Simulation summary

| Formula | Symmetry | System | Method | Remark | Result | expt. |
|---|---|---|---|---|---|---|
| YIrSi3 | I4mm | As substituting for Si (5-fold site), 1 in 15 | HSE06 | - | mean density of states in a window of roughly ±0.4 eV centred on EF 0.237 states/eV per atom | - |
| WRh3Al2 | - | (101) film, about 11 Å thick ({301} on the underlying tetragonal axes), with Ga for the outermost Al | PBEsol | - | mean density of states in a window of roughly ±0.2 eV centred on EF 0.496 states/eV per atom | - |
| ordered Ge0.5Si4.5C | Pmm2 | neutral Si vacancy (site 6 of 9), 48-atom cell, chemical potentials of the pure elements | MACE-MPA-0 (machine-learned potential) | doubtful: it relaxed to a cell whose proportions differ from the given one's by over 8% | defect formation enthalpy ΔHf 0.94 eV | - |
| (100) YFe4Si2 surface | P4_2/mnm | 10.5-Å-thick slab | HSE06 | doubtful | workfunction 4.52 eV | - |
| ordered HfS1.5Se0.5 | P-3m1 | free-standing 2D crystal, 1-layer slab | optB86b-vdW | doubtful: it includes the strain energy of another functional's geometry | E_form -1.56 eV/atom | - |
| CaAsSe3 | P1 | Sb replacing Se (site 4 of 6), substituted fraction x = 1/18 | HSE06 | - | substitution energy 1.50 eV | - |
| GaAl4PAs4 | Cm | (010) surface, 6.0 Å film | HSE06 | - | computed band-gap energy 0.93 eV | - |
| Ca2Mn2P2N | C2/m | - | PBEsol | - | lowest zone-center optical phonon frequency (negative if imaginary) 168.1 cm-1 | - |
| PbCd5S2Se4 | Cm | neutral S vacancy (3-fold site), 36-atom cell, from the pure elements | LDA | doubtful: it includes the strain energy of another functional's geometry | defect formation enthalpy ΔHf 3.06 eV | - |
| Cu2ZnSnS4 | I-4 | Bi replacing Cu (site 1 of 2), substituted fraction x = 1/10 | HSE06 | - | computed largest gap near EF 0.950 eV; computed energy gap between occupied and unoccupied states 0.000 eV | - |
| Nb3W3Mo | Cm | neutral W vacancy (site 1 of 3), 28-atom cell | r²SCAN+SOC | - | mean density of states in a window of roughly ±0.4 eV centred on EF 0.676 states/eV per atom | - |
| MgAl2GeO6 | C2/c | - | TASK | - | computed band-gap energy 4.68 eV | - |
| WPtNi2 | I-4m2 | neutral W antisite on the Ni site (site 2 of 2), 36-atom cell, chemical potentials of the pure elements | PET-OMat-S (machine-learned potential) | - | defect formation enthalpy ΔHf 1.02 eV | - |
| Mg5YPt | Cmcm | - | HSE06 | - | mean density of states in a window of roughly ±0.4 eV centred on EF 0.402 states/eV per atom | - |
| WC-type MoC | - | Zn replacing Mo, substituted fraction x = 1/18 | PET-OMat-S (machine-learned potential) | - | substitution energy 3.61 eV | - |
| InTe | I4/mcm | - | PBEsol | - | lattice parameter a 8.306 Å; length of lattice vector c 7.078 Å | a = 8.437, c = 7.139 Å (TlSe type, tetragonal) |
| fluorite-type NpH2 | - | - | vdW-DF2 | not the ground state | atomic volume 13.3 Å3/atom | - |
| La6IrTe2 | P31m | Se replacing Te, substituted fraction x = 1/6 | r2SCAN | - | mean density of states in a window of roughly ±0.4 eV centred on EF 0.976 states/eV per atom | - |
| (100) Ta2InSe2S2 surface | Imm2 | 6.8-Å-thick slab | LDA | - | ionization potential 4.62 eV | - |
| BeZnS2 | I-42d | neutral S vacancy, 32-atom cell, from the pure elements | LDA | doubtful: it includes the strain energy of another functional's geometry | defect formation enthalpy ΔHf 4.32 eV | - |
| V2CoPd | P4/mmm | - | PBEsol | - | Debye temperature ΘD from the average sound velocity 471.1 K | - |
| Nb5Co5RuPt | Imm2 | - | HISS | - | net magnetic moment μ 0.71 μ_B/atom | - |
| LaRuNiGa2 | P4/nmm | - | LDA | - | computed band-gap energy 0.00 eV | - |
| Ti2Rh | I4/mmm | Zn substituting for Rh, 1 in 9 | r²SCAN+SOC | doubtful: it includes the strain energy of another functional's geometry | substitution energy 1.72 eV | - |